First-principles data

## glassy InGaZnO4, Ga atom (bonded to 5 O at 1.89 to 2.07 Å), sample 1, generated by quenching, no defect introduced
LAK on r2SCAN geometries results
remark: such values missed their lab check; a learned potential made the glass
quadrupole coupling C_Q of ⁷¹Ga: -21.2 MHz